Calculated properties

We ran harmonic transition-state theory on RPBE//rev-vdW-DF2 on conversion of surface-bound cyclo[CCH(O)CHCHCHCH] to cyclo[CCCH(O)CHCHCH] by O adatoms, with OH* as co-product, on Rh(211) and found that its base-10 logarithm of the per-site forward rate constant in s⁻¹ at 200 °C and unit coverages is 3.2, its base-10 logarithm of the per-site forward rate constant in s⁻¹ at 300 °C and unit coverages is 5.0, its base-10 logarithm of the per-site forward rate constant in s⁻¹ at 400 °C and unit coverages is 6.2 and its lg(k_rev/s⁻¹) at 300 °C, site-normalised, unit coverages is 1.8.

We ran harmonic transition-state theory on optB88-vdW//rev-vdW-DF2 on the surface reaction cyclo[CH(CH2CH3)CH2CH2CH2CH2](ads) → cyclo[C(CH2CH3)CH2CH2CH2CH2](ads) + H(ads) on Ru(0001) (remark: the same calculation in rev-vdW-DF2 missed its lab check on barriers) and found that its log10(kf/s⁻¹) at 200 °C is 3.4, its log10(kf/s⁻¹) at 300 °C is 5.0, its log10(kf/s⁻¹) at 400 °C is 6.1, its lg(k_rev/s⁻¹) at 300 °C, site-normalised, unit coverages is 6.7 and its log10 of the reaction probability per incident gas molecule at 300 °C is -3.4.